Calculated properties

ordered ScIn₀.₂Ga₀.₈ (No. 123) by DFT-r2SCAN → resistivity times mean free path along worst axis 60.4 ×10⁻¹⁶ Ω m²
cementite-type Pd₃Si by DFT-r2SCAN → resistivity times mean free path along worst axis 35.4 ×10⁻¹⁶ Ω m²
ordered Ta₃W₁.₅Mo₀.₅ (No. 11) by DFT-r2SCAN → resistivity times mean free path along worst axis 9.81 ×10⁻¹⁶ Ω m²
MgMnAsO₆ (No. 163) by r2SCAN+U → resistivity times mean free path along worst axis 87.9 ×10⁻¹⁶ Ω m², spin polarisation of current 100 %
La3Y4S8 (C2/m) by DFT-r2SCAN → resistivity times mean free path along worst axis 23.4 ×10⁻¹⁶ Ω m²
LaPt2Au3 (Imm2) by DFT-r2SCAN → resistivity times mean free path along worst axis 52.1 ×10⁻¹⁶ Ω m²
Zr₃Co₂Ge₄ (No. 12) by DFT-r2SCAN → resistivity times mean free path along worst axis 60.7 ×10⁻¹⁶ Ω m²
EuMg₂Cu₉ (No. 194) by DFT-r2SCAN → resistivity times mean free path along worst axis 23.8 ×10⁻¹⁶ Ω m²
Mg₆AuGa (No. 139) by DFT-r2SCAN → resistivity times mean free path along worst axis 17.3 ×10⁻¹⁶ Ω m²
Ca₆PdSb₂ (No. 189) by r2SCAN+rVV10 → resistivity times mean free path along worst axis 114 ×10⁻¹⁶ Ω m², spin polarisation of current 2 %
Cr₄AuGaC₂ (No. 187) by DFT-r2SCAN → resistivity times mean free path along worst axis 90.5 ×10⁻¹⁶ Ω m², spin polarisation of current 34 %
PdAu6In2 (C2/m) by DFT-r2SCAN → resistivity times mean free path along worst axis 14.1 ×10⁻¹⁶ Ω m²
Cu₅Au₃Zn₃ (No. 8) by DFT-r2SCAN → resistivity times mean free path along worst axis 15.7 ×10⁻¹⁶ Ω m²
GeTaTe₄ (No. 36) by r2SCAN+rVV10 → resistivity times mean free path along worst axis 58.2 ×10⁻¹⁶ Ω m²
Zr4MoCu3 (P4/mmm) by DFT-r2SCAN → resistivity times mean free path along worst axis 30.4 ×10⁻¹⁶ Ω m²
Mn₃VS₈ (No. 186) by DFT-r2SCAN → resistivity times mean free path along worst axis 107 ×10⁻¹⁶ Ω m², spin polarisation of current 100 %
Zr3Pt2 (P4/mbm) by DFT-r2SCAN → resistivity times mean free path along worst axis 24.6 ×10⁻¹⁶ Ω m²
PdSbTe₄ (No. 10) by r2SCAN+rVV10 → resistivity times mean free path along worst axis 17.6 ×10⁻¹⁶ Ω m²
Mn3Rh4Si (I4/mmm) by DFT-r2SCAN → resistivity times mean free path along worst axis 17.3 ×10⁻¹⁶ Ω m², spin polarisation of current 40 %
Yb₂Pd₃Ge₅ (No. 72) by DFT-r2SCAN → resistivity times mean free path along worst axis 24.6 ×10⁻¹⁶ Ω m²
Ca₃Ga₈Al₃ (No. 71) by DFT-r2SCAN → resistivity times mean free path along worst axis 23.9 ×10⁻¹⁶ Ω m²
TiNiPdAu (No. 119) by DFT-r2SCAN → resistivity times mean free path along worst axis 16.4 ×10⁻¹⁶ Ω m²
CaZnIn₃ (No. 107) by DFT-r2SCAN → resistivity times mean free path along worst axis 61.7 ×10⁻¹⁶ Ω m²
SrAlSb (No. 62) by r2SCAN+rVV10 → resistivity times mean free path along worst axis 444 ×10⁻¹⁶ Ω m²